amorphous phase of In-Ga-Zn-O with 4:1:1 cation stoichiometry, O atom (bonded to 3 In and 1 Zn; 2.77 Å from the defect) at an O vacancy (charge +2; the missing O was bonded to 2 In, 1 Ga and 1 Zn; nearest metals Zn at 2.2 Å, Ga at 2.3 Å, In at 2.5 Å, In at 2.5 Å and Ga at 3.2 Å)
functional: HSE06 on r²SCAN geometries
remark: such values missed their lab check; a learned potential made the glass; includes a lasting rearrangement of the glass
oxygen-17 quadrupolar coupling C_Q: 3.71 MHz

Pd_2 cluster on TiN(111) with F at 100% of the next-layer N sites
functional: r²SCAN+rVV10
remark: an idealized termination; this method missed its lab check; reactions weren't searched for, so a lower one may exist
ΔE (surface-bond-breaking vs lowest-energy intact configuration): -1.95 eV